MgHfPt4Zn2 (P4/mmm, tetragonal); r2SCAN; interband imaginary permittivity ε″ at 3 eV 13; interband imaginary permittivity ε″ at 5 eV 7.3
BaLaZn2 (P4/mmm, tetragonal); r2SCAN; interband imaginary permittivity ε″ at 3 eV 5.2; interband imaginary permittivity ε″ at 5 eV 4.2
HoOsB4 (Pbam); r2SCAN; interband imaginary permittivity ε″ at 3 eV 13; interband imaginary permittivity ε″ at 5 eV 12
CaSn2Sb2 (R-3m, rhombohedral); r2SCAN+rVV10; interband imaginary permittivity ε″ at 3 eV 33; interband imaginary permittivity ε″ at 5 eV 3.0
NbNi9Al2 (P4/mmm); r2SCAN; interband imaginary permittivity ε″ at 3 eV 16; interband imaginary permittivity ε″ at 5 eV 7.2
NbPd8Cu2 (C2/m); r2SCAN; interband imaginary permittivity ε″ at 0.5 eV 84; interband imaginary permittivity ε″ at 0.75 eV 71; interband imaginary permittivity ε″ at 1 eV 64; interband imaginary permittivity ε″ at 1.25 eV 58; interband imaginary permittivity ε″ at 1.5 eV 47; interband imaginary permittivity ε″ at 2 eV 30
Sn4Bi2P (R-3m, rhombohedral); r2SCAN+rVV10; interband imaginary permittivity ε″ at 3 eV 6.8; interband imaginary permittivity ε″ at 5 eV 3.1
Ni2Zn2Al (Imma, orthorhombic); r2SCAN; interband imaginary permittivity ε″ at 3 eV 8.9; interband imaginary permittivity ε″ at 5 eV 8.2
C1b MnNiSb; r2SCAN; interband imaginary permittivity ε″ at 3 eV 14; interband imaginary permittivity ε″ at 5 eV 10
NiRuAs (F-43m); r2SCAN; interband imaginary permittivity ε″ at 0.5 eV 19; interband imaginary permittivity ε″ at 0.75 eV 26; interband imaginary permittivity ε″ at 1 eV 39; interband imaginary permittivity ε″ at 1.25 eV 27; interband imaginary permittivity ε″ at 1.5 eV 21; interband imaginary permittivity ε″ at 2 eV 16
CrFe (P4/nmm, tetragonal); r2SCAN; interband imaginary permittivity ε″ at 0.5 eV 21; interband imaginary permittivity ε″ at 0.75 eV 25; interband imaginary permittivity ε″ at 1 eV 27; interband imaginary permittivity ε″ at 1.25 eV 25; interband imaginary permittivity ε″ at 1.5 eV 32; interband imaginary permittivity ε″ at 2 eV 32
Ca3Mg9Ag2 (Immm, orthorhombic); r2SCAN; interband imaginary permittivity ε″ at 3 eV 4.1; interband imaginary permittivity ε″ at 5 eV 2.1